First-principles data

## vitreous Ta3N5, reaction Ta-N + H2 → Ta-H + H-N of one molecule with one Ta-N bond, averaged over 3 representative bonds
r2SCAN+rVV10 results
remark: this method missed its lab check on reaction energies; a learned potential made the glass; the search is unsure in glasses with a metal; many such bonds gave no path; at some sites the attacked bond doesn't fully break
net reaction energy E_rxn (reference: molecule in vacuum and empty glass matrix, negative values favorable): 0.80 eV

## isolated Au adatom on the bare GaAs(110) surface
transition-state theory on r2SCAN+rVV10 results
remark: this method missed its lab check on barriers
per-path rate constant for hopping in the lowest-barrier direction at 25 °C: 4.8e+09 s⁻¹
per-path rate constant for hopping in the lowest-barrier direction at 100 °C: 1.5e+10 s⁻¹
per-path rate constant for hopping in the lowest-barrier direction at 250 °C: 5.2e+10 s⁻¹

## the reaction CH3OH* → CH2OH* + H* on Ru(10-15) precovered with 2.2 tmm per nm², 1.35 nm² cell, tmm: trimethylenemethane
r2SCAN+rVV10//rev-vdW-DF2 results
remark: the same calculation in rev-vdW-DF2 missed its lab check on clean surfaces' barriers; the layer has a lower arrangement that the search missed; the barrier may be far too high, as the path may not begin at the reactant's lowest pose; counts from the reactant's rearranged layer; the top may be too high, as its layer is in a higher form than the reactant's; the search may have missed a lower arrangement of the layer
coverage-induced shift of the transition-state energy from its clean-surface value, both relative to the gas phase: 0.53 eV

## C on O's site with added H near the interface of amorphous SiO2 on amorphous InGaZnO4 (model 2), within non-crystalline InGaZnO4, 1.9 Å from interface no. 1
HSE results
remark: one site in one model; the passivant doesn't stay bonded at the defect; its depth differs with its charge
net spin magnetic moment in charge state +7: 0.00 Bohr magnetons

## TeZn, scandium dopant on a zinc site (ScZn), total magnetic moment 0 μB for q = +1 and 1 μB for q = 0
DD-r2SCAN + one-dimensional multiphonon theory with HSE06 coupling results
remark: other routes probably dominate; depends on where the coupling is taken; such values missed their lab check badly, and real capture can be far faster
electron capture cross section by direct multiphonon emission at 300 K for the defect in charge state +1: 4.4e-22 cm²

## tetragonal (P42/nmc) Hf0.75Zr0.25O2 with Sr on 3.12% of the cation sites and compensating vacancies on 1.56% of the O sites, stress-free, one quasi-random Hf23Zr8SrO63 cell
r²SCAN results
remark: the same calculation in r2SCAN+rVV10 missed its lab check; the tetragonal cell is distorted, and is tetragonal only on average
ΔE vs. Pca2_1: 34.7 meV per formula unit

## bare tetragonal SrTiO3(001), TiO2-ended, etch step PF3(g) → F (on 1 Ti) + PF2 (on 1 O and 1 Ti) (PF3 breaking its P-F bond), 1.21 nm² cell
HSE06-D3(BJ)//r2SCAN+rVV10 results
remark: not checked against measurements
adsorption energy before reaction (negative if bound): -0.64 eV
product energy with respect to the separated reactants: -2.25 eV

## reaction HI* → H* + I* on Rh(111) precovered with 1.9 (EtCp) per nm², surface cell area 1.57 nm²
optB88-vdW//rev-vdW-DF2 results
remark: the same calculation in rev-vdW-DF2 missed its lab check on clean surfaces' barriers; the saddle is mainly another motion than the bond's breaking
reaction barrier measured from the adsorbed reactant: 0.08 eV
reverse activation barrier from the separately adsorbed products: 2.10 eV

## a bilayer of GaSe-type Ga2SeTe (Se-Ga-Ga-Te from the bottom) on SnSe2 in AbC CaaC stacking, sites lettered from the bottom, anions in capitals, strained to a common lattice
r2SCAN+rVV10 results
remark: not checked against measurements
energy relative to AbC AbbA stacking: 82.81 meV per unit cell
interlayer distance between facing atomic planes: 3.925 Å
Δφ (electrostatic potential in vacuum, above minus below): 383.2 mV

## an In dangling bond (backed by two P and one O) near the interface of Al2O3 on In-terminated InP(001), 0.4 Å into the InP from interface 2, the lower cation-terminated (001) face of InP against Al2O3, total charge +1, reaction: In-H + H on an anion → bare In + H2
HISS results
remark: one path at one site in one model; not checked against measurements
energy of the reaction's starting state measured from an isolated uncharged dangling bond, H2 in vacuum and a hole at the InP valence-band top: -2.28 eV
E(TS) − E(neutral DB) − E(H2, gas) − E(hole at InP VBM): -1.44 eV

## an α-In2Se3-type monolayer of In2Se2Te (Se-In-Se-In-Te from the bottom), the polar form is the one with its fourfold metal below, uniform polarization reversal at fixed lattice, starting with the fourfold metal below and sixfold above, s is the path length over all atoms
r2SCAN+rVV10 results
remark: not checked against measurements; rough, as the gap is nearly or fully closed
E(s) − E(0) at s = 0.38 Å: 7.4 meV per 5-atom cell
E(s) − E(0) at s = 0.77 Å: 22.7 meV per 5-atom cell
E(s) − E(0) at s = 1.16 Å: 40.4 meV per 5-atom cell
E(s) − E(0) at s = 1.54 Å: 52.5 meV per 5-atom cell
E(s) − E(0) at s = 1.93 Å: 56.9 meV per 5-atom cell
E(s) − E(0) at s = 2.34 Å: 60.8 meV per 5-atom cell

## SiO2/4H-SiC(1-100) interface, C atom (bonded to 1 C at 1.46 Å and 3 Si at 1.89 to 1.91 Å; bonded to the added C; 0.3 Å into the 4H-SiC from the interface) at interstitial C (charge -1; spin moment 1 μB; 1.1 Å into the amorphous SiO2 from the interface) in a stack
HSE06 ΔSCF results
remark: atoms' shifts narrowly missed their lab check; one small model of the interface; the mean of any spin-split line; includes a wider rearrangement of the stack; atoms move off their sites
change in the same atom's C 1s binding energy on introducing the defect: -1.19 eV

## fully OH-capped 4H-SiC(0001) surface, one OH per topmost Si, ordered monolayer of the silanetriol C12H12O3Si (O-H* + R-Si(OH)3 → O-Si(OH)2R* + H2O, R = biphenyl-4-yl), grafting density 4.88 molecules/nm², 2 per simulation cell
rev-vdW-DF2 results
remark: this kind of calculation missed its lab check; on the hexagonally stacked one of this polytype's two terraces; such changes were mostly too negative; the silanes aren't cross-linked; the uncoated slab has two close forms, which differ in work function; a packing that reacted further is lower, so the layer may not last
coating-induced vacuum level shift without band bending: -0.59 eV

## reaction Ir(hfac)(CO)2* + H* → Ir(CO)2* + Hhfac* on Ir(211), Hhfac: hexafluoroacetylacetone (enol), hfac: hexafluoroacetylacetonate
harmonic transition-state theory on rev-vdW-DF2 results
remark: this method missed its lab check on barriers; the path may rise further; only an estimate, as no saddle converged
log10 of the forward rate coefficient in s⁻¹ per surface site at 200 °C, for unit coverages of the reactants: -0.1
log10 of the forward rate coefficient in s⁻¹ per surface site at 300 °C, for unit coverages of the reactants: 2.3
log10 of the forward rate coefficient in s⁻¹ per surface site at 400 °C, for unit coverages of the reactants: 4.0
log10 of the backward rate constant in site⁻¹ s⁻¹ at 300 °C and unit coverages: 0.4

## hydroxylated α-cristobalite SiO2(101) (single silanols, 4.9 OH/nm²), reaction O-SiH2(NEt2)* + N2H4 → O-SiH2(NHNH2)* + HNEt2 (co-reactant's ligand exchange; following O-H* + SiH2(NEt2)2 → O-SiH2(NEt2)* + HNEt2; the grafted Si is bonded to one O of the surface), 1.63 nm² supercell
transition-state theory on HSE06-D3(BJ)//r2SCAN+rVV10 with a ωB97M-V cluster correction results
remark: r2SCAN+rVV10 missed its lab check on barriers; a higher saddle may lie on the way; the products lie above the transition state
log10(r/s⁻¹) per free site from the gas at 1 Torr and 100 °C: -1.3
log10(r/s⁻¹) per free site from the gas at 1 Torr and 200 °C: -1.1
log10(r/s⁻¹) per free site from the gas at 1 Torr and 300 °C: -0.9
log10(r/s⁻¹) per free site from the gas at 1 Torr and 400 °C: -0.8
log_10 k(100 °C) for barrier crossing by the adsorbed reactant (k in s⁻¹): -0.1
log_10 k(200 °C) for barrier crossing by the adsorbed reactant (k in s⁻¹): 2.3

## non-crystalline In–Ga–Zn oxide with [In]:[Ga]:[Zn] = 2:3:1, Ga atom (bonded to 4 O; 3.45 Å from the defect) at interstitial H (charge -1; as a hydroxyl; nearest metals Ga at 2.4 Å, Ga at 2.5 Å, In at 2.6 Å, Ga at 2.7 Å and In at 2.9 Å)
r²SCAN results
remark: not checked against measurements; a learned potential made the glass; it may ionize in a larger cell; metals trap two of the electrons, and in HSE06 such forms are almost never as stable as charge +1; without the cell's charged background, about 0.2 eV higher per unit of positive charge; with the core hole its sign may differ
initial-state Ga 1s core-level binding energy shift relative to the Ga average in the defect-free film: 0.55 eV
change in the atom's initial-state Ga 1s binding energy on introducing the defect: 0.01 eV